Computed values

* Li₂BaMnV₂O₈ (P3̄, trigonal), neutral Va_Li center, calculated in a cell of 42 atoms: r²SCAN+rVV10 computed largest E_g near the Fermi energy 1.721 eV, computed E_gap (HOMO-LUMO) 0.053 eV
* Cd₃Hg₃S₅Se (P1, triclinic), Al_Hg center (site 1 of 3), substitution level 1/9: vdW-DF-cx computed largest E_g near the Fermi energy 0.361 eV, computed E_gap (HOMO-LUMO) 0.000 eV
* hafnium trisulfide (P2₁/m, monoclinic), Ru_S center (site 2 of 3), 16.7% Ru doping: r²SCAN+rVV10 (remark: doubtful: the moment doesn't fit the electron count, so bands are partly filled on this k-mesh) net spin magnetisation per cell 1.2 μ_B, maximum spin magnetic moment on a single atom 0.863 μ_B
* niobium monoxide (Pm3̄m, cubic), As_Nb center, substitution level 1/12: DFT-r2SCAN doped-site bond distance d_avg, averaged over the 4 nearest neighbours 2.487 Å, relative variation of the volume per atom 2.751 %
* Mg₂Zn₂Al, (100)-oriented film, thickness ≈ 13 Å, indices referred to the ordered cell, In substituted for the outermost Mg: mBEEF WF 4.4 eV
* Li₈NbO₆ (R3̄, rhombohedral): rMS-RPBEl (remark: doubtful: a missing or small moment may come from starting with too little spin, or none) D(E) averaged from about 0.4 eV below to about 0.4 eV above E_F 0.391 states/eV per atom
* Cu3Au-type MnPt₃: HSEsol D(E) averaged from about 0.4 eV below to about 0.4 eV above E_F 0.506 states/eV per atom, spin polarization near the Fermi level 18.37 %, maximum spin magnetic moment on a single atom 4.290 μ_B; vs experimental value: ordered moment = 3.6 μB (for Mn)
* Mg5SSe4 (Immm), (010) surface, 8.1 Å film: vdW-DF (remark: doubtful: it includes the strain energy of another functional's geometry) surface energy σ 0.4 J/m2
* yttrium hexaboride(110) (Pm3̄m, cubic), 5.8-Å-thick slab: r²SCAN+SOC WF 5.2 eV; vs experimental value: YB6 (Pm-3m): work function = 2.22 eV (Richardson work function, thermionic emission)
* α-zirconium nitride chloride, atomically thin sheet, layer count 1: HSE06+D3(BJ) electron effective mass 0.36 m_0
* Sr₄O₃F₂(010) (C2/m, monoclinic), 5.4-Å-thick slab: HSEsol computed electronic band gap 2.6 eV
* IrIn₆Se₂S (P1, triclinic), Te_Se center (5-fold site), substitution level 1/6: DFT-HSE06 (remark: doubtful: it includes the strain energy of another functional's geometry) substitution energy E_sub 0.4 eV
* HfZr2C3 (P-3m1), (10-10) surface, 14.2 Å film: TM (remark: doubtful: it includes the strain energy of another functional's geometry) surface energy σ 4.1 J/m2
* Ti₄Co₇Ge₆ (Im3̄m, cubic), neutral Oᵢ center, supercell size: 34 atoms, reference: pure elements: DFT-PBEsol defect formation enthalpy ΔH_f -0.8 eV
* Nb10Ge7 (P-31m), (11-20) surface, 7.8 Å film: DFT-PBEsol surface energy σ 2.4 J/m2
* ScCuOS (R-3m), (11-20) surface, 5.4 Å film: r²SCAN+rVV10 electron affinity (EA) 3.3 eV
* SnGe2Si13 (P-42m): mBJ computed largest E_g near the Fermi energy 1.007 eV, computed E_gap (HOMO-LUMO) 1.007 eV
* LaTa₂Fe₃(101) (P4/mmm, tetragonal), 11.6-Å-thick slab: BEEF-vdW (remark: doubtful: it includes the strain energy of another functional's geometry) surface energy σ 2.3 J/m2
* HfNb3Ag4Ge8 (I4mm): DFT-HSE06 computed electronic band gap 0.0 eV
* AgNCO (R3̄, rhombohedral), neutral v_O center, supercell size: 24 atoms, reference: pure elements: DFT-PBEsol defect formation enthalpy ΔH_f 0.5 eV
* Li2ZnSi (F-43m): SevenNet-l3i5 (machine-learned potential) frequency of the lowest Γ-point optical mode (negative values denote imaginary frequencies) 148.4 cm-1
* Ta₂Pt₄Ni₃ (C2/m, monoclinic): DFT-PBEsol compression modulus 271 GPa
* InSbTe3 (Pnma), sheet, 2 layers: r²SCAN+rVV10+SOC harmonic average of the effective mass of holes over crystal directions 0.317 m_0
* Mg₂Rh₅B₄ (Fmmm, orthorhombic), N_B center, 8.33% N doping: DFT-PBEsol D(E) averaged from about 0.4 eV below to about 0.4 eV above E_F 0.210 states/eV per atom